First-principles data

Calculations on U3ZrSb5 (space group P63/mcm, No. 193) with r²SCAN+rVV10 yield a net magnetic moment μ of 0.00 μ_B/atom.

With r²SCAN, we obtain for ScFe2Si2 (space group I4/mmm, No. 139) a net magnetic moment μ of 0.97 μ_B/atom.

With r²SCAN+U+rVV10, we obtain for CsBe2VCl8 (space group R-3, No. 148) a net magnetic moment μ of 0.17 μ_B/atom.

Calculations on MgFeF4 (space group C2/c, No. 15) with r²SCAN+U yield a net magnetic moment μ of 0.00 μ_B/atom.

Calculations on CuCoMn4S8 (space group F-43m, No. 216) with r²SCAN yield a net magnetic moment μ of 0.86 μ_B/atom.

With r²SCAN, we obtain for Ti2VNi2Al5 (space group P4/mbm, No. 127) a net magnetic moment μ of 0.00 μ_B/atom.

Calculations on RbNpSnTe3 (space group P21/m) with r²SCAN+rVV10 yield a net magnetic moment μ of 0.67 μ_B/atom.

With r²SCAN, we obtain for MgRhPuO6 (space group P-31c, No. 163) a net magnetic moment μ of 0.00 μ_B/atom.